Simulation summary

We ran DFT-LDA on the (010) surface plane of BiSb$_{3}$Se$_{2}$Te$_{4}$ (Cm) (8.4 Å slab) (remark: doubtful: it includes the strain energy of another functional's geometry) and found that its surface energy σ is 0.42 J/m^2.

We ran r²SCAN+D3(BJ) on P substituting for Se (site 1 of 4) in SnPtS2Se2 (P3m1) (1 in 12) and found that its energy of substitution is 0.80 eV.

When L12 Fe$_{3}$Ga is calculated with DFT-LDA, the E$_{form}$ is -0.12 eV/atom.

We ran PET-OMat-S (machine-learned potential) on an Al-on-Si substitution (site 4 of 9) in GeSi$_{9}$ (R3m) (1 out of 36) and found that its energy of substitution is 0.68 eV.

When a Br-on-Te substitution in PtSeTe (P3m1) (1 out of 9) is calculated with DFT (PBE) (remark: doubtful: it relaxed to a cell whose proportions differ from the given one's by over 8%), the density of electronic states g(E) within roughly 0.4 eV on either side of the Fermi level is 0.345 states/eV per atom.

We ran DFT (PBEsol) on the (100) surface of CoB (Pnma) (10.2 Å film) and found that its surface energy σ is 3.53 J/m^2.

We ran HSE06@PBE on the (010) surface of Au2O3 (Fdd2) (9.6 Å film) and found that its conduction band minimum below the vacuum level is 6.24 eV.

When the (110) surface plane of B1 tantalum carbide (9.4 Å slab) is calculated with DFT (PBEsol), the surface energy σ is 3.58 J/m^2. Experiment gives TaC (phase not stated) a mean surface energy of 1.29 J/m² (1373 K).

We ran DFT (PBEsol) on Hf$_{2}$Ta$_{2}$NbC$_{5}$ (R$\bar{3}$m) and found that its density of electronic states g(E) within roughly 0.4 eV on either side of the Fermi level is 0.270 states/eV per atom.

We ran DFT (PBEsol) on the (10$\bar{1}$0) surface plane of diniobium carbide (Nb$_{2}$C) (P$\bar{3}$m1) (8.1 Å slab) and found that its density of electronic states g(E) within roughly 0.2 eV on either side of the Fermi level is 0.879 states/eV per atom.

When the (001) surface plane of ZnSn$_{2}$O$_{5}$ (Cmcm) (15.4 Å slab) is calculated with DFT (PBE) (remark: doubtful: it includes the strain energy of another functional's geometry), the surface energy σ is 1.46 J/m^2.

We ran DFT-LDA on Pt$_{2}$InAs (Pmn2$_{1}$) and found that its minimum optical phonon frequency ω$_{min}$ at the Γ point (imaginary modes negative) is 55.91 cm-1.

When a neutral interstitial N atom in cubic Laves phase SrIr$_{2}$ (supercell of 24 atoms) is calculated with DFT-LDA, the density of electronic states g(E) within roughly 0.4 eV on either side of the Fermi level is 0.815 states/eV per atom.

We ran r2SCAN meta-GGA on a sheet of MnP2SnSe6 and found that its magnetization M is 0.50 μB/atom.

We ran r2SCAN meta-GGA on PbSi$_{5}$GeC$_{5}$ (Cm) and found that its mean bond length at the Ge site for 4-fold coordination is 2.241 Å and its mean bond length at the C site for 4-fold coordination is 2.014 Å.

We ran DFT (PBEsol) on the (100) surface of Cd3SeS2 (Imm2) (6.3 Å film) and found that its conduction band minimum below the vacuum level is 4.13 eV.